Relaxed structures from a DFT study of Cu on Ga's site at the Ga core of the 30° Shockley partial in GaSb (F-43m)

They can include metastable forms and reference structures, such as a clean host or a free molecule. Learned potentials proposed many of the starting structures, and made any amorphous part.

The defect in the dipole's cell (CuGa287Sb288, charge -2), relaxed in r2SCAN:
576
Lattice="23.1983 -21.2788 1.0439 21.9976 21.2788 -0.9209 0 0 17.3492" pbc="T T T"
Sb 13.514 10.187 -0.384
Ga 31.074 11.066 -0.315
Sb 18.609 6.636 -0.195
Sb 26.133 6.618 -0.166
Ga 21.121 7.51 -0.162
Ga 28.627 7.503 -0.226
Sb 21.088 10.166 -0.175
Sb 28.591 10.157 -0.23
Ga 23.594 11.046 -0.171
Ga 16.04 11.061 -0.247
Sb 16.063 13.723 -0.213
Ga 26.091 14.591 -0.165
Sb 23.716 3.078 -0.079
Ga 18.679 3.983 -0.125
Ga 26.213 3.963 -0.106
Sb 23.592 13.704 -0.133
Ga 18.585 14.597 -0.143
Sb 26.119 17.248 -0.085
Sb 18.65 17.255 -0.054
Ga 21.17 18.151 -0.027
Sb 14.02 -0.479 0.15
Ga 16.466 0.45 0.058
Ga 23.841 0.423 0.054
Ga 14.037 -3.142 0.304
Ga 29.106 -3.118 0.338
Sb 31.703 -7.476 0.456
Ga 11.609 -6.825 0.5
Ga 34.22 -6.489 0.533
Sb 11.628 -4.211 0.508
Sb 9.078 -7.58 0.639
Sb 34.149 -3.829 0.569
Ga 6.606 -3.126 0.773
Ga 36.704 -3.067 0.922
Sb 6.648 -0.447 0.934
Ga 4.21 0.486 1.047
Sb 44.587 -0.46 1.182
Ga 42.106 0.437 1.249
Sb 4.564 3.127 1.304
Sb 36.909 -0.41 1.412
Ga 7.119 4.001 1.373
Sb 7.179 6.661 1.477
Ga 37.305 4.048 1.62
Sb 37.351 6.69 1.655
Ga 9.716 7.52 1.691
Sb 12.362 3.05 1.831
Sb 34.827 3.208 1.818
Ga 32.36 7.562 1.795
Sb 32.34 10.203 1.824
Ga 12.257 11.125 1.755
Ga 14.87 3.98 1.949
Sb 14.813 6.639 1.864
Sb 29.885 6.636 1.933
Sb 17.31 10.179 1.936
Ga 27.342 11.038 1.949
Sb 10.367 -0.67 2.005
Ga 29.955 3.978 1.999
Sb 22.379 6.621 2.015
Ga 17.332 7.521 1.958
Ga 24.882 7.501 2.004
Sb 24.844 10.156 1.993
Ga 19.826 11.055 1.991
Sb 19.837 13.713 2.029
Sb 27.331 13.691 1.983
Ga 22.347 14.597 2.047
Sb 32.529 -0.575 2.118
Sb 19.948 3.089 2.068
Sb 27.471 3.078 2.063
Ga 22.453 3.966 2.078
Sb 22.399 17.254 2.135
Ga 24.903 18.154 2.112
Sb 25.144 -0.459 2.21
Ga 20.104 0.439 2.242
Ga 27.647 0.418 2.166
Ga 22.753 -17.27 2.348
Sb 17.614 -0.45 2.288
Ga 12.737 0.443 2.262
Sb 20.252 -18.174 2.382
Sb 22.825 -14.615 2.428
Ga 25.334 -13.724 2.439
Ga 22.833 -6.641 2.438
Sb 22.773 -3.987 2.368
Ga 17.756 -3.104 2.394
Ga 25.281 -3.115 2.372
Ga 17.842 -13.71 2.493
Sb 17.852 -11.059 2.519
Sb 25.364 -11.069 2.471
Ga 20.349 -10.176 2.471
Ga 27.877 -10.175 2.518
Sb 20.33 -7.523 2.454
Sb 27.883 -7.524 2.491
Ga 15.314 -6.661 2.535
Sb 15.274 -4.006 2.481
Sb 30.495 -3.922 2.488
Ga 30.379 -6.56 2.577
Ga 10.337 -3.259 2.614
Cu 32.882 -3.063 2.596
Ga 34.742 0.683 2.631
Sb 32.942 -11.082 2.685
Ga 12.848 -10.222 2.66
Sb 12.834 -7.578 2.692
Sb 35.461 -7.482 2.746
Ga 7.825 -6.711 2.826
Sb 7.841 -4.067 2.886
Ga 37.992 -6.639 2.984
Ga 8.11 0.461 2.993
Sb 38.038 -3.98 3.076
Ga 40.585 -3.136 3.166
Sb 3.045 -0.455 3.219
Ga 0.569 0.454 3.286
Sb 40.871 -0.479 3.401
Ga 38.394 0.374 3.503
Sb 8.432 3.076 3.527
Sb 38.526 3.072 3.732
Ga 36.107 7.555 3.843
Ga 10.999 3.895 3.922
Sb 10.995 6.584 3.893
Ga 33.616 4.162 3.975
Sb 33.587 6.773 3.976
Ga 13.518 7.511 4.006
Sb 13.516 10.187 3.951
Ga 31.093 11.055 4.019
Sb 31.204 3.08 4.149
Sb 18.602 6.629 4.142
Ga 28.638 7.517 4.109
Sb 28.597 10.169 4.107
Ga 16.038 11.07 4.093
Sb 16.054 13.734 4.123
Ga 31.305 0.385 4.239
Sb 16.155 3.09 4.161
Ga 18.672 3.973 4.216
Ga 26.216 3.962 4.225
Sb 26.145 6.62 4.169
Ga 21.115 7.507 4.176
Sb 21.088 10.165 4.16
Ga 23.595 11.049 4.165
Sb 23.603 13.708 4.201
Ga 18.577 14.598 4.202
Ga 26.106 14.597 4.17
Sb 26.156 17.258 4.247
Sb 23.721 3.081 4.256
Sb 18.632 17.256 4.293
Ga 21.149 18.15 4.317
Sb 21.401 -0.453 4.396
Sb 28.825 -0.474 4.386
Ga 16.298 0.445 4.427
Ga 23.892 0.427 4.37
Sb 23.993 -18.161 4.51
Ga 26.514 -17.256 4.525
Ga 21.514 -3.106 4.528
Ga 29.071 -3.134 4.547
Sb 13.794 -0.474 4.543
Ga 19.004 -17.281 4.57
Sb 19.076 -14.62 4.642
Sb 26.593 -14.6 4.611
Ga 21.574 -13.727 4.606
Sb 21.595 -11.07 4.638
Ga 24.101 -10.182 4.635
Sb 24.088 -7.528 4.618
Ga 19.077 -6.646 4.625
Ga 26.599 -6.646 4.637
Sb 19.02 -3.993 4.56
Sb 26.546 -3.993 4.566
Ga 14.011 -3.123 4.644
Ga 29.117 -13.71 4.678
Sb 29.161 -11.048 4.698
Ga 16.602 -10.183 4.699
Sb 16.583 -7.533 4.689
Sb 34.213 -3.846 4.666
Sb 14.118 -11.089 4.794
Ga 31.686 -10.144 4.824
Sb 31.713 -7.474 4.753
Ga 11.547 -6.65 4.846
Ga 34.235 -6.5 4.889
Sb 11.523 -3.979 4.86
Sb 9.072 -7.574 4.976
Ga 6.667 -3.138 5.102
Ga 34.88 0.68 5.148
Sb 6.914 -0.471 5.21
Ga 36.74 -3.127 5.265
Ga 4.412 0.458 5.336
Sb 44.502 -0.459 5.554
Ga 42.018 0.441 5.631
Sb 4.592 3.116 5.63
Sb 37.16 -0.492 5.686
Ga 7.135 3.991 5.691
Sb 7.191 6.654 5.801
Ga 37.33 4.049 5.914
Sb 37.357 6.689 5.989
Ga 9.724 7.515 6.022
Sb 34.864 3.182 6.063
Ga 12.262 11.108 6.098
Sb 12.322 3.03 6.187
Sb 14.801 6.62 6.206
Ga 32.352 7.571 6.178
Sb 32.338 10.21 6.184
Ga 14.851 3.954 6.294
Ga 29.945 3.98 6.292
Sb 22.382 6.621 6.349
Sb 29.878 6.638 6.274
Ga 17.324 7.508 6.295
Ga 24.884 7.499 6.336
Sb 17.309 10.169 6.269
Sb 24.843 10.154 6.329
Ga 19.827 11.047 6.326
Ga 27.34 11.034 6.289
Sb 27.326 13.685 6.327
Sb 32.731 -0.406 6.382
Sb 19.954 3.089 6.402
Sb 27.463 3.079 6.403
Ga 22.457 3.966 6.413
Sb 19.844 13.705 6.361
Ga 22.353 14.595 6.378
Ga 24.915 18.16 6.434
Ga 20.131 0.438 6.538
Ga 27.591 0.42 6.536
Sb 22.41 17.254 6.459
Sb 17.648 -0.456 6.558
Sb 25.105 -0.463 6.577
Sb 20.238 -18.17 6.723
Ga 22.745 -17.266 6.69
Sb 22.765 -3.99 6.716
Ga 17.758 -3.109 6.718
Ga 25.271 -3.117 6.71
Sb 22.823 -14.609 6.768
Ga 17.846 -13.711 6.825
Ga 25.333 -13.712 6.778
Sb 25.371 -11.055 6.807
Ga 20.348 -10.177 6.812
Sb 20.325 -7.525 6.8
Sb 27.896 -7.507 6.822
Ga 22.827 -6.644 6.78
Sb 15.276 -4.011 6.801
Sb 30.391 -3.945 6.786
Ga 32.937 -3.051 6.805
Ga 12.569 0.426 6.763
Sb 17.851 -11.06 6.86
Ga 27.889 -10.166 6.854
Ga 15.32 -6.665 6.86
Ga 30.421 -6.606 6.894
Sb 32.946 -11.087 7.018
Ga 12.847 -10.226 6.961
Sb 12.837 -7.584 6.957
Sb 35.477 -7.501 7.084
Ga 10.306 -3.255 7.139
Ga 7.819 -6.723 7.17
Ga 38.002 -6.647 7.342
Sb 7.818 -4.082 7.258
Sb 38.047 -3.985 7.438
Ga 40.583 -3.122 7.522
Sb 3.103 -0.448 7.479
Ga 7.938 0.486 7.498
Ga 0.624 0.457 7.562
Sb 10.29 -0.663 7.752
Sb 40.755 -0.455 7.796
Ga 38.256 0.468 7.927
Sb 8.393 3.097 7.884
Sb 38.5 3.131 8.081
Sb 10.986 6.588 8.235
Ga 36.103 7.557 8.178
Ga 10.978 3.903 8.272
Ga 33.64 3.996 8.287
Sb 33.62 6.657 8.301
Ga 13.514 7.504 8.346
Sb 13.521 10.178 8.291
Sb 28.59 10.157 8.448
Ga 16.047 11.054 8.43
Ga 31.073 11.066 8.36
Ga 31.421 0.457 8.533
Sb 16.175 3.085 8.496
Sb 31.174 3.106 8.473
Ga 18.679 3.981 8.549
Sb 18.61 6.635 8.477
Sb 26.132 6.618 8.51
Ga 21.121 7.509 8.511
Ga 28.626 7.504 8.45
Sb 21.089 10.165 8.498
Ga 23.595 11.046 8.502
Sb 16.075 13.716 8.46
Sb 23.594 13.704 8.54
Ga 18.595 14.595 8.534
Ga 26.092 14.592 8.509
Sb 23.715 3.078 8.597
Ga 26.211 3.962 8.565
Sb 26.121 17.248 8.587
Sb 18.663 17.253 8.621
Ga 21.181 18.152 8.649
Sb 21.344 -0.454 8.748
Sb 28.92 -0.454 8.685
Ga 16.465 0.448 8.732
Ga 23.838 0.423 8.725
Sb 24.006 -18.159 8.837
Ga 26.526 -17.258 8.849
Sb 14.02 -0.48 8.823
Ga 19.005 -17.275 8.914
Sb 26.599 -14.601 8.939
Ga 21.574 -13.724 8.946
Sb 19.001 -3.99 8.902
Sb 26.564 -3.984 8.899
Ga 21.497 -3.107 8.869
Ga 29.088 -3.107 8.925
Sb 19.073 -14.615 8.983
Ga 29.126 -13.724 9.008
Sb 21.602 -11.066 8.975
Sb 29.161 -11.058 9.034
Ga 16.589 -10.189 9.038
Ga 24.109 -10.177 8.974
Sb 16.564 -7.536 9.03
Sb 24.101 -7.521 8.953
Ga 19.06 -6.645 8.966
Ga 26.616 -6.64 8.976
Ga 14.036 -3.143 8.978
Sb 14.092 -11.07 9.131
Sb 31.699 -7.492 9.104
Sb 34.231 -3.879 9.109
Ga 31.688 -10.166 9.16
Ga 11.608 -6.827 9.175
Ga 34.224 -6.56 9.214
Sb 11.627 -4.213 9.182
Sb 9.077 -7.58 9.314
Ga 6.608 -3.126 9.445
Ga 36.773 -3.054 9.608
Sb 6.649 -0.447 9.608
Ga 4.211 0.486 9.72
Sb 44.592 -0.458 9.856
Ga 42.111 0.44 9.918
Sb 4.565 3.127 9.978
Ga 7.121 3.998 10.048
Sb 36.932 -0.403 10.083
Sb 7.18 6.659 10.152
Ga 37.31 4.043 10.294
Sb 37.349 6.685 10.33
Ga 9.719 7.511 10.367
Ga 12.263 11.101 10.432
Sb 12.363 3.047 10.506
Sb 34.826 3.207 10.495
Sb 14.817 6.63 10.538
Ga 32.359 7.558 10.469
Sb 32.338 10.2 10.499
Ga 14.872 3.974 10.623
Sb 29.886 6.628 10.607
Ga 17.335 7.514 10.632
Sb 17.316 10.172 10.612
Ga 27.34 11.041 10.623
Sb 10.367 -0.671 10.678
Sb 19.947 3.088 10.742
Sb 27.468 3.078 10.738
Ga 29.956 3.967 10.672
Sb 22.378 6.621 10.69
Ga 24.88 7.501 10.679
Sb 24.843 10.157 10.668
Ga 19.831 11.052 10.665
Sb 19.846 13.71 10.704
Sb 27.33 13.693 10.658
Ga 22.354 14.597 10.721
Sb 32.517 -0.447 10.803
Ga 27.638 0.421 10.843
Ga 22.451 3.966 10.752
Sb 22.408 17.254 10.809
Ga 24.911 18.155 10.785
Sb 25.14 -0.459 10.886
Ga 12.737 0.44 10.936
Ga 20.102 0.439 10.917
Ga 22.758 -17.266 11.022
Sb 22.776 -3.987 11.045
Sb 17.612 -0.451 10.963
Sb 20.256 -18.17 11.055
Sb 22.83 -14.61 11.102
Ga 25.341 -13.72 11.114
Sb 25.371 -11.062 11.145
Ga 20.349 -10.178 11.146
Sb 20.33 -7.524 11.129
Ga 22.834 -6.641 11.113
Ga 17.752 -3.105 11.07
Ga 25.286 -3.113 11.051
Ga 17.842 -13.714 11.167
Sb 17.85 -11.062 11.194
Ga 27.888 -10.177 11.193
Sb 27.884 -7.52 11.167
Ga 15.311 -6.663 11.21
Sb 15.27 -4.008 11.156
Sb 30.362 -3.975 11.156
Ga 32.882 -3.064 11.212
Ga 12.846 -10.224 11.334
Ga 30.407 -6.633 11.253
Ga 10.336 -3.26 11.289
Ga 34.806 0.693 11.345
Sb 32.944 -11.09 11.362
Sb 12.832 -7.581 11.367
Sb 35.479 -7.501 11.423
Ga 7.824 -6.71 11.5
Sb 7.841 -4.066 11.561
Ga 38.013 -6.656 11.662
Ga 8.11 0.459 11.667
Sb 38.068 -3.995 11.753
Ga 40.613 -3.134 11.844
Sb 3.048 -0.455 11.894
Ga 0.572 0.456 11.96
Sb 40.885 -0.477 12.076
Ga 38.413 0.381 12.182
Sb 8.432 3.075 12.202
Sb 38.533 3.077 12.408
Ga 36.107 7.551 12.52
Ga 11 3.891 12.597
Sb 10.996 6.58 12.569
Sb 13.521 10.176 12.629
Ga 33.623 4.159 12.657
Sb 33.586 6.77 12.651
Ga 13.52 7.502 12.679
Ga 31.091 11.055 12.693
Sb 16.155 3.088 12.837
Sb 31.207 3.078 12.829
Sb 18.602 6.627 12.819
Sb 26.143 6.619 12.843
Ga 28.636 7.516 12.781
Sb 21.089 10.164 12.836
Sb 28.596 10.169 12.78
Ga 23.596 11.049 12.841
Ga 16.042 11.061 12.767
Sb 16.063 13.725 12.803
Ga 26.107 14.599 12.846
Sb 23.72 3.081 12.931
Ga 18.672 3.972 12.891
Ga 26.214 3.961 12.904
Ga 21.115 7.506 12.851
Sb 23.605 13.708 12.878
Ga 18.585 14.595 12.875
Sb 26.158 17.259 12.924
Ga 31.291 0.39 12.998
Sb 18.645 17.253 12.971
Ga 21.16 18.15 12.99
Sb 21.4 -0.453 13.071
Sb 28.813 -0.464 13.072
Ga 16.296 0.444 13.102
Ga 23.891 0.428 13.051
Sb 23.995 -18.159 13.184
Ga 19.013 -17.278 13.244
Ga 26.516 -17.255 13.199
Sb 19.019 -3.993 13.234
Sb 26.557 -3.992 13.246
Ga 21.513 -3.106 13.203
Sb 13.793 -0.475 13.219
Sb 19.079 -14.618 13.317
Sb 26.594 -14.599 13.287
Ga 21.578 -13.725 13.28
Sb 21.599 -11.066 13.312
Ga 24.106 -10.179 13.311
Sb 24.094 -7.524 13.292
Ga 19.075 -6.646 13.299
Ga 26.609 -6.646 13.325
Ga 14.008 -3.124 13.32
Ga 29.076 -3.11 13.306
Ga 29.119 -13.713 13.354
Sb 29.159 -11.051 13.378
Ga 16.601 -10.185 13.374
Sb 16.581 -7.534 13.363
Sb 14.116 -11.091 13.468
Ga 31.688 -10.163 13.504
Sb 31.702 -7.49 13.455
Ga 11.545 -6.651 13.521
Sb 11.521 -3.979 13.536
Sb 34.242 -3.876 13.461
Ga 34.23 -6.558 13.556
Sb 9.07 -7.574 13.651
Ga 6.668 -3.138 13.778
Ga 36.813 -3.095 13.93
Sb 6.915 -0.471 13.885
Ga 34.879 0.681 13.862
Ga 4.413 0.458 14.012
Sb 44.506 -0.459 14.228
Ga 42.023 0.441 14.313
Sb 4.592 3.116 14.305
Sb 37.175 -0.47 14.369
Ga 7.135 3.99 14.366
Sb 7.191 6.654 14.477
Ga 37.337 4.05 14.594
Sb 34.869 3.19 14.749
Sb 37.359 6.69 14.666
Ga 9.724 7.514 14.697
Ga 12.26 11.111 14.764
Sb 12.322 3.03 14.863
Sb 14.8 6.62 14.882
Sb 29.878 6.639 14.944
Ga 32.352 7.573 14.853
Sb 17.309 10.168 14.947
Sb 32.337 10.211 14.857
Ga 14.851 3.954 14.97
Ga 29.944 3.981 14.976
Sb 22.381 6.621 15.025
Ga 17.323 7.508 14.97
Ga 24.883 7.499 15.011
Sb 24.843 10.154 15.004
Ga 19.826 11.047 15.002
Ga 27.34 11.034 14.962
Sb 19.844 13.705 15.039
Sb 27.325 13.685 15.003
Sb 32.74 -0.393 15.11
Sb 19.954 3.089 15.078
Sb 27.462 3.078 15.079
Ga 22.457 3.966 15.089
Ga 22.353 14.595 15.054
Sb 22.411 17.254 15.137
Ga 24.915 18.16 15.111
Sb 17.647 -0.456 15.233
Ga 20.13 0.439 15.213
Ga 27.596 0.419 15.244
Sb 25.108 -0.462 15.254
Sb 20.241 -18.17 15.4
Ga 22.747 -17.265 15.365
Sb 22.824 -14.608 15.443
Sb 22.771 -3.989 15.386
Ga 17.758 -3.108 15.392
Ga 25.279 -3.115 15.399
Ga 12.569 0.426 15.438
Ga 17.849 -13.709 15.5
Ga 25.334 -13.711 15.455
Sb 17.852 -11.059 15.534
Sb 25.371 -11.054 15.484
Ga 20.349 -10.176 15.486
Ga 27.89 -10.163 15.536
Sb 20.327 -7.523 15.472
Sb 27.898 -7.505 15.509
Ga 15.32 -6.665 15.534
Ga 22.829 -6.642 15.456
Sb 15.276 -4.011 15.475
Sb 30.4 -3.937 15.513
Ga 12.847 -10.225 15.635
Sb 12.837 -7.583 15.631
Ga 30.423 -6.6 15.603
Ga 32.951 -3.037 15.6
Sb 32.945 -11.088 15.701
Sb 35.468 -7.497 15.771
Ga 7.818 -6.722 15.845
Ga 10.306 -3.255 15.815
Sb 7.817 -4.082 15.935
Ga 37.997 -6.646 16.008
Sb 38.04 -3.987 16.126
Ga 40.577 -3.126 16.189
Sb 3.103 -0.448 16.155
Ga 0.623 0.456 16.239
Ga 7.938 0.487 16.174
Sb 10.29 -0.662 16.428
Sb 40.756 -0.459 16.472
Ga 38.261 0.465 16.635
Sb 8.392 3.099 16.56
Sb 38.503 3.13 16.761
Ga 10.977 3.907 16.946
Sb 10.984 6.591 16.911
Ga 36.105 7.562 16.854
Ga 33.636 4.006 16.972
Sb 33.622 6.665 16.974
Ga 13.511 7.513 17.019
Sb 16.174 3.087 17.172
Sb 31.172 3.117 17.15
Ga 31.453 0.479 17.303
Sb 21.346 -0.453 17.421
Sb 28.944 -0.459 17.369
Sb 24.004 -18.161 17.513
Ga 26.525 -17.258 17.524
Ga 21.501 -3.106 17.541
Ga 19.006 -17.275 17.59
Sb 26.598 -14.602 17.615
Ga 21.573 -13.725 17.621
Sb 21.6 -11.067 17.649
Sb 24.099 -7.522 17.627
Ga 19.062 -6.643 17.639
Sb 19.005 -3.989 17.574
Sb 26.575 -3.978 17.577
Sb 19.073 -14.615 17.658
Ga 29.124 -13.721 17.683
Sb 29.161 -11.057 17.714
Ga 16.591 -10.186 17.712
Ga 24.106 -10.177 17.65
Sb 16.566 -7.533 17.704
Ga 26.611 -6.634 17.662
Sb 14.094 -11.066 17.805
Ga 31.683 -10.147 17.838
